{"formula": "clean Si(001)-2×1 at an in-plane strain of −1.5%", "case": "reaction Ge (second layer) + Si (top layer) → Ge (top layer) + Si (second layer) (direct exchange between the top two layers; the two bonded atoms swap places directly, with no adatom or vacancy to help), 2.29 nm² cell", "xc": "r²SCAN+rVV10", "remark": "not checked against measurements; a bare dimer is flat rather than buckled in some state", "activation energy Ea [eV]": 1.55, "reverse barrier [eV]": 1.76}
{"formula": "α-quartz SiO2(0001) with 9.7 geminal silanols per nm²", "case": "etch step (*O)2Si(OH)2 + HF(g) + H2O(g) → (*O)2SiF(OH) + H2O(g) + H2O(g) (HF replacing OH, with H2O as the proton's relay), 1.44 nm² cell", "xc": "r²SCAN+rVV10", "remark": "this method missed its lab check on barriers", "ΔE‡ relative to the adsorbed state [eV]": 0.68, "ΔETS (relative to the separated reactants) [eV]": -0.40, "energy barrier of the back reaction from the adsorbed products [eV]": 0.91, "maximum energy climb along the path through desorption, from any state to a later one [eV]": 1.20}
{"formula": "H-terminated Si(110) (one H per surface Si atom)", "case": "etch step (*Si)(*SiH)2SiH + H2O(g) → (*SiH)2SiH(OH) + *SiH (H2O breaking the Si-Si back bond), 1.25 nm² cell", "xc": "HSE06-D3(BJ)//r²SCAN+rVV10 with a CCSD(T) cluster correction", "remark": "r2SCAN+rVV10 missed its lab check on barriers", "intrinsic activation barrier (referenced to the adsorbed reactants) [eV]": 1.64, "ΔETS vs. isolated reactants [eV]": 1.53, "reverse barrier [eV]": 1.66, "overall barrier height (largest energy of any state relative to any preceding state) [eV]": 1.64}
{"formula": "β-Si₃N₄(0001) with surface group densities of 6.0 nm⁻² for NH₂ and 6.0 nm⁻² for NH", "case": "etch step (*N)2(*NH)Si(CH3) + H2O(g) → (*N)2Si(CH3)(OH)···*NH2 (H2O adding across the Si-N back bond (to *NH)), 1.50 nm² cell", "xc": "r²SCAN+rVV10", "remark": "this method missed its lab check on barriers", "intrinsic activation barrier (referenced to the adsorbed reactants) [eV]": 2.15, "ΔETS vs. isolated reactants [eV]": 1.58, "reverse barrier [eV]": 0.50}